| Formula | Symmetry | Case | Method | Remark | Specific surface energy [J m⁻²] |
|---|---|---|---|---|---|
| (0 1 0) AlCu surface | P21/m | t_film = 8.1 Å | MACE-MPA-0 (machine-learned potential) | - | 1.32 |
| (1 1 1) iridium surface | - | t_film = 4.5 Å | DFT (PBE) | - | 2.29 |
| (1 0 0) In6Al surface | C2/m | t_film = 17.5 Å | DFT (r2SCAN) | - | 0.37 |
| (11-20) NiCu surface | P-6m2 | t_film = 7.4 Å | DFT (LDA) | doubtful: it includes the strain energy of another functional's geometry | 2.57 |
| (0 1 0) ordered Ba0.5Sr0.5 surface | Cmmm | t_film = 10.1 Å | DFT (PBE) | doubtful: it includes the strain energy of another functional's geometry | 0.34 |
| (0 1 0) HfRuTiN3 surface | Imm2 | t_film = 6.2 Å | DFT (PBEsol) | - | 1.33 |
| (1 0 1) CoNiSi4 surface | P4/mmm | t_film = 12.4 Å | DFT (LDA) | doubtful: it includes the strain energy of another functional's geometry | 1.63 |
| (0 1 0) Ge2SiN4 surface | P21/m | t_film = 6.1 Å | DFT (PBE) | - | 2.05 |